Relaxed structures from a DFT study of interstitial H near the interface of amorphous SiO2 on β-Ga2O3(010)

They can include metastable forms and reference structures, such as a clean host or a free molecule. Learned potentials proposed many of the starting structures, and made any amorphous part.

A periodic cell (Ga64HO176Si40, charge -1), relaxed in r2SCAN:
281
Lattice="12.2476 0 0 -2.7362 11.2917 0 0 0 24.9266" pbc="T T T"
O 1.218 3.106 0.126
O 8.798 5.176 0.38
O 9.957 2.749 0.455
Ga 6.74 5.087 0.536
Ga 9.814 6.774 0.465
O 7.612 10.527 0.517
Ga 0.225 4.546 0.589
Ga 4.099 0.958 0.683
O 6.101 1.407 0.837
O 5.217 4.228 0.781
O 4.609 7.059 0.798
O 8.421 8.096 0.766
O 3.985 9.645 0.79
O 1.134 6.109 0.88
O 2.21 0.676 1.03
O 0.565 8.795 0.961
Ga 5.574 10.408 0.972
Ga -2.165 11.232 1.008
Ga 2.897 6.412 1.214
O -1.484 6.841 2.05
O -0.71 4.144 2.188
Ga 0.427 7.468 2.207
Ga 2.901 9.557 2.218
O -2.232 9.8 2.189
O -0.009 1.196 2.315
Ga 4.453 3.845 2.316
O 6.942 5.9 2.286
Ga 7.089 1.551 2.423
O 3.776 2.139 2.367
O 7.835 3.24 2.389
Ga 9.757 3.419 2.4
Ga 5.676 7.216 2.405
O 6.338 8.947 2.356
O 1.786 10.968 2.373
O 8.361 0.211 2.501
Ga 1.878 1.781 2.482
O 3.144 5.139 2.517
O 2.444 7.722 2.504
Ga 8.27 9.088 2.485
O 9.256 4.832 3.74
Ga 9.89 6.578 3.696
Ga -1.081 9.944 3.712
Ga 11.232 0.897 3.794
O 10.016 2.266 3.837
Ga 0.285 4.314 3.758
Ga 7.244 4.582 3.769
O 0.868 6.069 3.843
O 8.605 7.888 3.849
O 0.048 8.519 3.783
O 3.958 9.648 3.834
O 2.272 0.408 3.9
Ga 4.303 0.677 3.911
O 6.116 1.317 3.943
O 1.535 2.98 3.865
O 5.416 4.001 3.897
O 4.734 6.933 3.931
Ga 5.779 10.218 3.934
O 7.825 10.444 3.868
Ga 2.876 6.337 4.012
O -0.692 4.044 5.298
O -1.458 6.733 5.297
O -2.051 9.707 5.3
O -0.047 1.093 5.353
Ga 1.788 1.702 5.372
O 3.767 1.98 5.385
O 7.756 3.195 5.35
Ga 9.724 3.441 5.365
Ga 4.398 3.744 5.429
O 7.027 5.706 5.353
Ga 5.784 7.05 5.447
Ga 0.371 7.353 5.35
O 2.357 7.626 5.413
O 6.348 8.838 5.369
Ga 8.356 9.101 5.385
Ga 2.978 9.391 5.36
O 1.733 10.737 5.421
O 8.343 0.066 5.454
Ga 7.137 1.448 5.459
O 3.149 5.102 5.452
O 9.961 2.184 6.817
Ga 0.332 4.223 6.818
O 9.228 4.714 6.817
Ga 9.773 6.491 6.826
O 8.57 7.877 6.832
O 2.29 0.34 6.9
Ga 11.199 0.847 6.872
O 6.085 1.183 6.943
O 1.555 2.863 6.856
Ga 7.223 4.477 6.871
O 0.9 5.982 6.885
O 0.127 8.466 6.903
O 3.958 9.542 6.918
Ga -1.058 9.857 6.859
Ga 5.806 10.114 6.917
O 7.836 10.385 6.877
Ga 4.267 0.599 6.968
O 5.376 3.902 6.984
Ga 2.92 6.245 6.988
O 4.783 6.836 6.968
Ga 1.796 1.646 8.328
O 7.734 3.066 8.329
Ga 9.74 3.309 8.33
O -0.675 3.926 8.316
O 8.304 0.026 8.421
O -0.018 0.971 8.39
O 7.104 5.664 8.391
O -1.498 6.612 8.384
Ga 0.352 7.208 8.428
O 2.352 7.555 8.419
O 6.321 8.796 8.394
Ga 8.332 9.061 8.35
O -2.063 9.607 8.386
Ga 7.042 1.353 8.502
O 3.767 1.941 8.479
O 3.144 5.042 8.47
Ga 5.821 6.982 8.515
Ga 2.952 9.319 8.459
O 1.72 10.687 8.51
Ga 4.435 3.73 8.622
O 10.072 2.068 9.83
O 1.444 2.728 9.836
O 9.32 4.546 9.752
O 8.511 7.772 9.762
Ga 11.258 0.721 9.942
Ga 0.286 4.142 9.85
Ga 7.362 4.348 9.889
O 0.89 5.864 9.914
Ga 9.721 6.367 9.895
Ga 5.79 10.121 9.867
O 7.803 10.336 9.856
O 2.256 0.157 9.964
O 6.018 1.163 10.027
Ga 2.877 6.259 9.981
O 4.778 6.858 10.004
O -0.066 8.191 10.002
O 3.938 9.579 9.982
Ga -1.084 9.669 9.955
Ga 4.209 0.573 10.069
O 5.519 4.086 10.081
O 7.86 3.075 11.234
Ga 1.763 1.586 11.297
Ga 9.73 3.162 11.314
O 3.471 5.03 11.34
O 2.368 7.535 11.324
Ga 8.121 8.722 11.309
O 3.604 1.837 11.417
O -0.651 3.775 11.427
Ga 5.293 5.725 11.386
O 7.23 5.695 11.398
O 9.877 9.568 11.376
O 8.182 0.102 11.483
O 6.302 9.125 11.502
O 0.026 0.806 11.593
Ga 6.997 1.528 11.572
Ga 3.049 9.19 11.593
O 9.851 6.137 11.702
Ga 0.575 7.148 11.674
O 1.595 10.381 11.784
Ga 3.449 3.479 12.191
Si 8.414 6.216 12.489
Si -2.267 10.75 12.486
O 1.639 3.121 12.557
O -0.122 8.531 12.628
Si 5.565 10.15 12.579
O 0.587 5.645 12.744
Si 0.296 4.096 12.78
O 8.133 7.748 12.842
O -0.722 11.093 12.819
O 9.806 2.28 12.906
O 5.918 1.499 12.99
O 4.15 9.553 12.973
Si 0.525 9.94 13.014
O 5.068 6.238 13.139
O 4.614 3.715 13.697
O 9.042 10.412 13.707
O 8.502 5.274 13.791
O 6.447 10.62 13.82
O -0.396 3.441 14.078
Si 5.742 2.509 14.191
Si 10.519 2.536 14.316
Si 4.516 5.354 14.335
O 0.977 9.956 14.528
O 7.103 3.24 14.56
Si 7.797 10.843 14.671
O 2.974 5.431 14.811
O 10.796 1.1 15.035
Si 8.285 4.24 15.009
O 1.345 7.505 15.147
O 9.597 3.385 15.329
O 5.089 1.794 15.452
O 5.53 5.358 15.562
Si 2.291 6.441 15.948
Si 1.255 9.015 15.945
O 7.722 9.884 15.945
O 2.729 9.718 16.256
O 7.919 4.975 16.392
O 6.99 7.39 16.397
O 3.65 7.194 16.48
O 5.203 9.325 16.554
Si 6.597 5.864 16.659
Si 6.729 8.924 16.792
O 0.027 9.705 16.855
Si 4.641 1.962 16.979
Si 3.762 8.741 17.004
O 3.126 1.432 17.071
O 1.612 5.467 17.104
H 1.497 8.08 17.253
O 4.695 3.526 17.418
O 5.61 1.159 17.997
O 6.072 5.585 18.17
O 0.82 1.881 18.269
O 10.55 2.203 18.391
O 7.004 9.056 18.365
O 8.741 11.005 18.409
Si 2.325 1.35 18.468
O 7.994 2.036 18.543
Si -0.055 9.693 18.471
O 3.656 8.633 18.629
Si 5.242 4.317 18.735
O -0.531 5.428 18.742
Si 1.092 5.502 18.657
Si 11.741 1.239 18.89
O -1.175 8.625 18.95
O -0.542 11.143 18.999
Si 6.535 1.748 19.187
Si 9.28 2.711 19.243
O 1.631 6.851 19.312
Si 7.849 9.997 19.33
O 9.386 4.315 19.371
O 1.287 9.458 19.353
O 3.121 2.265 19.534
Si 2.358 8.262 19.527
O 6.067 3.244 19.63
O 1.559 4.315 19.69
O 4.051 4.78 19.714
Si 10.564 5.31 19.869
O 9.826 6.704 20.149
Si 10.158 8.271 20.213
O 8.769 9.061 20.243
Si 2.946 3.706 20.261
O 6.908 10.852 20.333
O 6.488 0.736 20.439
O 11.684 1.162 20.531
O 9.305 2.14 20.764
O 2.826 8.112 21.062
Si 10.194 0.85 21.177
O -0.992 4.874 21.294
O -1.386 8.668 21.619
O 3.161 3.398 21.844
Si 5.8 0.464 21.883
O 4.262 0.95 21.852
O 3.363 10.244 22.357
Si 2.94 8.695 22.536
O 10.092 0.576 22.722
Si 11.111 4.228 22.746
Si 3.42 2.024 22.758
O -0.249 2.88 22.836
O 1.909 1.428 22.973
O 6.548 1.417 22.959
O 9.526 3.846 22.956
Si -1.848 8.758 23.148
O 4.1 7.755 23.247
O 1.567 8.514 23.39
O 8.848 9.335 23.354
Si 0.765 2.113 23.842
O 10.369 7.3 23.799
O -0.838 9.737 23.947
O -0.846 5.019 24.135
O 6.397 6.269 24.065
O 4.044 2.254 24.204
Si 5.314 7.434 24.23
O 6.244 8.817 24.284
Ga 10.196 0.979 24.45
Si 7.014 1.66 24.441
Si 0.737 9.476 24.449
O -0.155 0.892 24.506
O 7.511 3.241 24.471
Si 9.048 3.783 24.472
O 1.551 10.83 24.484
Si 7.82 9.128 24.556
O 8.325 0.709 24.767

A periodic cell (Ga64HO176Si40, charge +1), relaxed in r2SCAN:
281
Lattice="12.2476 0 0 -2.7362 11.2917 0 0 0 24.9266" pbc="T T T"
O 1.218 3.078 0.163
O 9.946 2.722 0.449
O 8.757 5.117 0.368
Ga 6.738 5.103 0.545
Ga 9.771 6.724 0.511
Ga 0.225 4.537 0.585
O 7.641 10.495 0.554
Ga 4.121 0.918 0.677
O 6.111 1.354 0.831
O 5.256 4.184 0.782
O 4.601 7.035 0.815
O 8.39 8.054 0.797
O 3.972 9.613 0.799
O 1.118 6.105 0.901
O 2.226 0.656 1.013
O 0.563 8.811 1.031
Ga 5.564 10.374 0.994
Ga -2.139 11.183 0.986
Ga 2.881 6.409 1.224
O -1.505 6.822 2.081
O -0.729 4.139 2.174
Ga 0.409 7.448 2.235
Ga 2.885 9.542 2.223
O -2.228 9.777 2.198
O -0.005 1.168 2.288
Ga 4.457 3.837 2.307
O 6.94 5.907 2.297
Ga 7.091 1.544 2.409
Ga 1.863 1.795 2.426
O 3.772 2.134 2.37
O 7.83 3.237 2.382
Ga 9.747 3.405 2.382
Ga 5.665 7.215 2.419
O 6.328 8.944 2.377
O 1.788 10.967 2.354
O 8.36 0.203 2.51
O 3.149 5.131 2.516
O 2.439 7.708 2.529
Ga 8.266 9.087 2.493
Ga 0.269 4.318 3.734
Ga 9.871 6.574 3.724
Ga -1.079 9.951 3.709
Ga 11.233 0.894 3.768
O 10.015 2.262 3.826
O 1.522 2.985 3.827
Ga 7.239 4.584 3.761
O 9.246 4.824 3.754
O 0.047 8.522 3.806
O 3.954 9.648 3.837
O 2.267 0.419 3.884
Ga 4.29 0.698 3.869
O 6.109 1.323 3.931
O 5.414 4.008 3.896
O 0.859 6.07 3.854
O 4.726 6.933 3.946
O 8.591 7.89 3.869
Ga 5.774 10.223 3.941
O 7.823 10.442 3.881
Ga 2.871 6.335 4.008
O -0.054 1.101 5.338
Ga 1.772 1.723 5.318
Ga 9.715 3.448 5.341
O -0.706 4.058 5.279
O -1.461 6.744 5.318
O -2.054 9.718 5.305
Ga 7.132 1.457 5.439
O 3.761 1.991 5.383
O 7.751 3.204 5.356
Ga 4.394 3.758 5.418
O 7.028 5.719 5.355
Ga 5.782 7.06 5.449
Ga 0.363 7.37 5.354
O 2.354 7.63 5.436
O 6.342 8.85 5.393
Ga 8.352 9.11 5.386
Ga 2.974 9.4 5.355
O 1.72 10.74 5.388
O 8.338 0.076 5.463
O 3.137 5.109 5.457
Ga 11.187 0.86 6.849
O 9.952 2.197 6.809
O 1.541 2.897 6.808
Ga 0.317 4.256 6.783
O 9.228 4.727 6.829
Ga 9.77 6.505 6.838
O 8.566 7.89 6.848
Ga -1.062 9.885 6.85
O 2.283 0.368 6.894
Ga 4.26 0.619 6.888
O 6.077 1.201 6.931
Ga 7.226 4.495 6.855
O 0.89 6.009 6.903
O 0.125 8.494 6.927
O 3.945 9.561 6.923
Ga 5.801 10.124 6.916
O 7.836 10.397 6.899
O 5.378 3.925 6.974
Ga 2.912 6.282 6.965
O 4.78 6.857 6.978
Ga 1.761 1.699 8.254
O 7.734 3.08 8.336
Ga 9.731 3.33 8.309
O -0.687 3.949 8.288
Ga 8.33 9.075 8.349
O 8.304 0.034 8.439
O -0.023 0.981 8.378
O 7.105 5.671 8.396
O -1.497 6.645 8.406
Ga 0.342 7.24 8.418
O 2.328 7.587 8.448
O 6.319 8.821 8.418
O -2.055 9.618 8.393
Ga 7.048 1.365 8.479
O 3.742 2.005 8.456
O 3.138 5.078 8.46
Ga 5.837 7.004 8.506
Ga 2.93 9.359 8.451
O 1.702 10.734 8.472
Ga 4.448 3.788 8.597
O 10.092 2.087 9.826
O 1.436 2.761 9.788
Ga 0.247 4.145 9.823
O 9.324 4.553 9.767
O 8.499 7.792 9.767
Ga 4.18 0.736 9.903
Ga 11.26 0.73 9.93
Ga 7.363 4.349 9.88
O 0.877 5.864 9.921
Ga 2.927 6.281 9.947
Ga 9.696 6.38 9.894
Ga -1.085 9.704 9.941
Ga 5.773 10.127 9.877
O 7.82 10.341 9.91
O 2.275 0.173 9.988
O 6.004 1.194 10.003
O 4.797 6.885 10.005
O 3.907 9.597 9.99
O 5.514 4.103 10.084
O -0.084 8.2 10.094
Ga 1.751 1.645 11.234
O 7.847 3.08 11.239
Ga 9.716 3.165 11.304
O 3.479 5.056 11.338
O 2.374 7.502 11.334
Ga 8.108 8.749 11.306
O 3.592 1.835 11.417
O -0.653 3.808 11.424
Ga 5.314 5.739 11.373
O 7.246 5.707 11.398
O -2.312 9.538 11.41
O 8.136 0.11 11.499
Ga 0.596 7.026 11.512
O 6.28 9.142 11.521
O 0.08 0.8 11.601
Ga 6.963 1.542 11.564
Ga 3.067 9.151 11.591
O 9.87 6.184 11.705
O 1.547 10.222 11.884
Ga 3.463 3.496 12.167
O 1.641 3.167 12.524
Si 8.424 6.239 12.485
Si -2.274 10.74 12.499
Si 5.537 10.163 12.595
Si 0.286 4.112 12.776
O 0.534 5.688 12.795
O 8.139 7.771 12.841
O 9.838 2.267 12.884
O 0.011 8.343 12.914
O 5.869 1.522 12.981
O 4.126 9.546 12.996
O -0.734 10.958 12.953
O 5.08 6.266 13.125
Si 0.553 9.945 13.105
O 4.585 3.748 13.714
H -0.034 7.81 13.727
O 8.983 10.407 13.678
O 8.527 5.295 13.787
O 6.394 10.642 13.852
O -0.387 3.449 14.077
Si 5.721 2.533 14.187
Si 10.528 2.534 14.302
Si 4.539 5.39 14.323
O 7.084 3.272 14.521
O 1.033 9.967 14.623
Si 7.763 10.857 14.671
O 2.991 5.549 14.813
O 10.809 1.104 15.029
Si 8.288 4.242 14.985
O 9.59 3.373 15.302
O 5.074 1.817 15.453
O 5.52 5.424 15.574
O 1.293 7.511 15.624
Si 1.281 9.119 15.986
O 7.699 9.906 15.955
Si 2.339 6.321 16.101
O 7.922 4.952 16.378
O 7.062 7.385 16.4
O 5.211 9.223 16.648
O 2.698 9.552 16.59
Si 6.63 5.867 16.665
O 3.6 7.096 16.769
Si 6.78 8.904 16.827
Si 4.634 2.005 16.987
O 3.12 1.458 17.082
O 1.625 5.269 17.126
O 0.153 9.486 17.066
Si 3.851 8.632 17.248
O 4.7 3.567 17.42
O 5.593 1.174 17.987
O 6.109 5.596 18.174
O 0.822 1.885 18.32
O 10.542 2.15 18.395
O 7.064 9.035 18.392
Si 2.341 1.4 18.499
O 7.985 2.015 18.533
O 8.804 10.969 18.468
Si 5.271 4.336 18.75
Si 1.082 5.485 18.672
Si -0.001 9.696 18.674
O -0.529 5.404 18.758
Si 11.744 1.222 18.93
O 3.731 8.595 18.863
O 1.583 6.99 18.952
O -0.451 11.187 19.041
O -1.145 8.658 19.096
Si 6.53 1.737 19.189
Si 9.274 2.68 19.242
O 9.392 4.286 19.355
Si 7.881 9.979 19.383
O 3.116 2.36 19.529
O 1.365 9.467 19.507
O 6.072 3.237 19.63
O 4.096 4.83 19.733
Si 2.364 8.204 19.66
O 1.606 4.466 19.825
Si 10.555 5.278 19.885
O 9.824 6.679 20.156
Si 2.992 3.775 20.318
Si 10.146 8.239 20.31
O 8.764 9.035 20.322
O 6.913 10.845 20.344
O 6.464 0.703 20.416
O 11.674 1.167 20.566
O 9.28 2.122 20.765
Si 10.18 0.846 21.203
O 2.633 7.777 21.175
O -0.988 4.846 21.294
O -1.383 8.615 21.705
Si 5.749 0.369 21.839
O 4.243 0.945 21.822
O 3.217 3.42 21.879
O 3.201 10.086 22.153
Si 2.842 8.568 22.568
O 10.076 0.573 22.744
Si 3.444 2.019 22.768
Si 11.121 4.21 22.757
O -0.235 2.867 22.852
O 6.551 1.191 22.973
O 1.927 1.443 22.977
O 9.537 3.835 22.951
Si -1.872 8.722 23.226
O 4.073 7.737 23.274
O 8.824 9.293 23.38
O 1.502 8.433 23.467
Si 0.774 2.096 23.858
O 10.355 7.267 23.867
O -0.881 9.719 24.031
O -0.825 5.016 24.127
O 6.39 6.277 24.072
O 4.089 2.221 24.205
Si 5.297 7.429 24.251
O 6.219 8.818 24.318
Si 7.021 1.566 24.424
O 7.502 3.143 24.393
Si 9.014 3.724 24.449
O -0.139 0.86 24.498
Ga 10.211 0.943 24.479
Si 0.709 9.451 24.5
O 1.547 10.79 24.459
Si 7.804 9.097 24.589
O 8.345 0.648 24.789

A periodic cell (Ga64HO176Si40, charge -1), relaxed in r2SCAN:
281
Lattice="12.2476 0 0 -2.7362 11.2917 0 0 0 24.9266" pbc="T T T"
O 1.231 3.088 0.171
O 8.749 5.117 0.364
Ga 9.811 6.705 0.443
O 9.944 2.716 0.471
Ga 0.221 4.523 0.616
Ga 6.739 5.104 0.551
O 7.662 10.493 0.562
Ga 4.115 0.884 0.691
O 6.111 1.329 0.843
O 5.255 4.186 0.783
O 4.608 7.029 0.813
O 8.421 8.048 0.771
O 3.97 9.606 0.798
O 1.134 6.084 0.886
O 2.221 0.646 1.025
O 0.554 8.759 0.965
Ga 5.567 10.353 0.998
Ga -2.154 11.196 1.006
Ga 2.894 6.388 1.224
O -1.493 6.797 2.034
O -0.717 4.114 2.202
Ga 0.418 7.434 2.211
Ga 2.892 9.526 2.228
O -2.217 9.768 2.19
O -0.002 1.167 2.31
Ga 4.465 3.814 2.311
O 6.943 5.891 2.302
Ga 7.097 1.523 2.42
O 3.784 2.111 2.373
O 7.832 3.215 2.387
Ga 9.751 3.391 2.408
Ga 5.672 7.2 2.422
O 6.339 8.926 2.359
O 1.773 10.936 2.371
O 8.368 0.182 2.511
Ga 1.882 1.765 2.468
O 3.159 5.114 2.517
O 2.439 7.694 2.513
Ga 8.28 9.069 2.481
O 9.252 4.809 3.74
Ga 9.885 6.556 3.689
Ga -1.072 9.927 3.71
Ga 11.24 0.877 3.793
O 10.018 2.242 3.843
Ga 0.284 4.288 3.766
Ga 7.244 4.558 3.776
O 0.868 6.043 3.84
O 8.607 7.871 3.848
O 0.046 8.491 3.779
O 3.96 9.629 3.832
O 2.275 0.393 3.896
Ga 4.3 0.667 3.904
O 6.117 1.294 3.936
O 1.538 2.959 3.859
O 5.419 3.983 3.898
O 4.73 6.917 3.943
Ga 5.784 10.201 3.942
O 7.834 10.423 3.866
Ga 2.876 6.314 4.015
O 7.756 3.181 5.348
O -0.693 4.026 5.303
O -1.458 6.713 5.289
Ga 0.37 7.333 5.348
O -2.044 9.694 5.296
O 8.351 0.059 5.45
O -0.044 1.08 5.353
Ga 1.792 1.687 5.37
O 3.77 1.968 5.385
Ga 9.725 3.422 5.368
Ga 4.401 3.73 5.431
O 7.03 5.693 5.354
O 2.356 7.611 5.411
O 6.354 8.826 5.366
Ga 8.365 9.09 5.38
Ga 2.975 9.378 5.355
O 1.733 10.726 5.415
Ga 7.137 1.433 5.452
O 3.149 5.086 5.455
Ga 5.789 7.039 5.452
O 9.963 2.176 6.823
Ga 0.336 4.21 6.818
O 9.229 4.703 6.815
Ga 9.774 6.479 6.82
O 8.576 7.87 6.83
O 2.292 0.333 6.896
Ga 11.205 0.841 6.875
O 6.089 1.176 6.937
O 1.558 2.851 6.855
Ga 7.225 4.469 6.874
O 0.901 5.972 6.88
O 0.127 8.455 6.895
O 3.967 9.536 6.903
Ga -1.051 9.85 6.854
Ga 5.816 10.11 6.91
O 7.846 10.379 6.87
Ga 4.269 0.595 6.964
O 5.379 3.896 6.985
Ga 2.922 6.239 6.984
O 4.785 6.832 6.97
Ga 1.804 1.636 8.333
O 7.737 3.068 8.33
Ga 9.744 3.308 8.333
O -0.673 3.928 8.316
Ga 8.343 9.061 8.344
O 8.321 0.036 8.403
O -0.016 0.974 8.393
O 7.11 5.666 8.387
O -1.497 6.605 8.377
Ga 0.351 7.204 8.417
O 2.353 7.555 8.407
O 6.336 8.798 8.386
Ga 2.956 9.318 8.437
O -2.056 9.607 8.382
Ga 7.047 1.352 8.495
O 3.769 1.936 8.473
O 3.148 5.039 8.468
Ga 5.829 6.985 8.511
O 1.723 10.682 8.498
Ga 4.435 3.721 8.623
O 10.081 2.08 9.84
O 1.447 2.736 9.832
Ga 0.293 4.15 9.846
O 9.321 4.552 9.75
O 8.526 7.784 9.764
Ga 5.812 10.134 9.847
Ga 7.358 4.355 9.886
O 0.9 5.872 9.905
Ga 9.727 6.372 9.893
O 3.966 9.586 9.942
O 7.82 10.345 9.851
O 2.248 0.17 9.956
Ga 11.268 0.733 9.951
O 6.022 1.178 10.018
Ga 2.888 6.265 9.968
O 4.783 6.869 9.996
O -0.084 8.186 9.99
Ga -1.087 9.679 9.956
Ga 4.221 0.549 10.081
O 5.515 4.094 10.079
O 7.86 3.095 11.237
Ga 1.768 1.606 11.299
Ga 9.733 3.19 11.312
O 3.475 5.052 11.345
O 2.385 7.56 11.296
Ga 8.131 8.734 11.309
O 3.609 1.854 11.416
O -0.643 3.806 11.426
Ga 5.293 5.744 11.385
O 7.222 5.714 11.387
O 9.89 9.576 11.398
O 8.19 0.126 11.45
O 6.311 9.142 11.489
Ga 3.081 9.21 11.545
O 0.033 0.815 11.606
Ga 6.997 1.546 11.563
Ga 0.59 7.172 11.639
O 1.625 10.445 11.631
O 9.844 6.139 11.703
Ga 3.463 3.495 12.188
Si 8.404 6.224 12.483
Si -2.25 10.762 12.507
O 1.648 3.156 12.553
O -0.029 8.6 12.582
Si 5.574 10.181 12.55
O 0.597 5.688 12.738
Si 0.306 4.135 12.775
O 8.13 7.757 12.841
O -0.696 11.125 12.804
O 9.811 2.319 12.908
O 4.154 9.589 12.938
Si 0.602 10.025 12.916
O 5.944 1.518 13.005
O 5.061 6.27 13.137
O 4.647 3.744 13.69
O 9.063 10.435 13.738
O 8.466 5.261 13.77
O 6.463 10.667 13.777
O -0.386 3.483 14.075
Si 5.744 2.519 14.211
Si 10.53 2.575 14.314
Si 4.546 5.374 14.339
O 1.299 10.078 14.336
O 7.096 3.235 14.644
Si 7.79 10.881 14.665
O 3.009 5.432 14.845
O 10.806 1.135 15.026
Si 8.286 4.26 15.021
H -0.461 8.805 15.163
O 9.61 3.419 15.332
O 5.025 1.822 15.449
O 5.563 5.42 15.563
O 1.241 7.336 15.64
Si 0.921 9.036 15.697
O 7.616 9.95 15.95
Si 2.328 6.263 16.107
O 2.504 9.391 16.291
O 7.955 5.041 16.386
O 6.996 7.449 16.463
O 5.073 9.252 16.5
Si 6.626 5.91 16.676
O 3.618 7.034 16.748
Si 6.624 8.979 16.789
Si 4.611 1.999 16.987
Si 3.665 8.647 17.043
O 3.092 1.488 17.127
O 0.274 9.697 17.119
O 1.708 5.186 17.202
O 4.704 3.562 17.428
O 5.586 1.172 17.982
O 6.124 5.588 18.184
O 0.813 1.912 18.366
O 10.536 2.157 18.422
O 6.836 9.212 18.358
Si 2.334 1.42 18.55
O 7.984 2.016 18.537
O 8.771 10.985 18.494
Si 5.274 4.336 18.747
Si 1.113 5.47 18.698
O 3.585 8.707 18.685
Si 0.004 9.761 18.669
O -0.501 5.325 18.774
Si 11.74 1.231 18.957
O 1.532 6.994 18.982
O -1.192 8.724 19.016
O -0.469 11.234 19.146
Si 6.521 1.737 19.177
Si 9.264 2.682 19.259
O 9.389 4.285 19.392
Si 7.798 9.993 19.353
O 3.117 2.39 19.57
O 6.073 3.234 19.633
Si 2.331 8.248 19.598
O 1.27 9.461 19.65
O 4.123 4.84 19.758
O 1.626 4.505 19.916
Si 10.576 5.27 19.886
O 9.866 6.683 20.111
Si 10.108 8.261 20.205
O 8.656 8.929 20.182
O 6.464 0.711 20.415
Si 3.015 3.801 20.357
O 6.917 10.839 20.412
O 11.666 1.186 20.596
O 9.26 2.119 20.782
O 2.76 7.815 21.093
Si 10.176 0.859 21.227
O -1.002 4.878 21.333
O -1.472 8.687 21.619
Si 5.76 0.375 21.838
O 4.252 0.945 21.842
O 3.26 3.437 21.92
O 3.24 10.104 22.175
Si 2.878 8.568 22.508
O 10.077 0.614 22.773
Si 3.458 2.022 22.785
Si 11.107 4.233 22.786
O -0.224 2.908 22.881
O 6.559 1.202 22.976
O 1.931 1.461 22.981
O 9.532 3.823 22.97
Si -1.897 8.735 23.153
O 4.085 7.736 23.267
O 1.519 8.428 23.388
O 8.81 9.325 23.362
O 10.307 7.263 23.768
Si 0.782 2.111 23.869
O -0.867 9.688 23.961
O 6.395 6.278 24.073
O 4.093 2.198 24.231
O -0.875 5.023 24.188
Si 5.302 7.431 24.25
O 6.226 8.82 24.33
Si 7.021 1.55 24.436
O 7.501 3.127 24.416
Si 0.715 9.419 24.444
O -0.134 0.877 24.51
Ga 10.214 0.946 24.508
Si 9.009 3.713 24.468
O 1.543 10.766 24.459
Si 7.817 9.099 24.587
O 8.345 0.633 24.801
